r²SCAN+rVV10 run on Pb3Se2I2 (C2/m, #12) finished: E_f = -0.67 eV/atom
r²SCAN run on Y4ZrAg5 (P4/mmm, #123) finished: electric field gradient (EFG) Vzz at zirconium nuclei = 3.15 ×10²¹ V/m², asymmetry parameter of the electric field gradient at Zr = 0.00, absolute value of the nuclear quadrupole coupling constant of zirconium = 13.4 MHz, highest zero-field quadrupole resonance frequency of the Zr nuclei = 4.02 MHz
r²SCAN run on ZrTiSnO6 (P42nm, #102) finished: B/G ratio = 2.11, longitudinal sound velocity vL = 7.99 km/s, transverse speed of sound = 4.31 km/s, mean sound speed = 4.81 km/s, Debye temperature = 629 K, minimum lattice thermal conductivity = 1.8 W/(m·K)
r²SCAN run on Sc2Pd3Pt3 (Pmmm, #47) finished: electronic density of states N(EF) with SO coupling = 0.74 per eV per atom
r²SCAN+rVV10 run on LaI2F (P63/mmc, #194) finished: energy offset between the first and second valence bands = 0.00 eV
r²SCAN run on Ir2CoGa (Fm-3m, #225) finished: saturation magnetisation μ_0M_s = 0.57 T, spin polarisation P(EF) = -65 %
r²SCAN+U shifted to the HSE06 gap run on RbCo(SO4)2 (P-1, #2) finished: zero-frequency electronic refractive index = 1.77, high-frequency dielectric constant = 3.15, n at 589 nm = 1.90, Δn (long-wavelength limit) = 0.192, birefringence Δn at 589 nm = 0.311, energy at which direct absorption first reaches 1 per micrometre = 2.74 eV
HSE run on C4H14CuK2N6O8 (P21/c, #14) finished: calculated energy band gap = 4.26 eV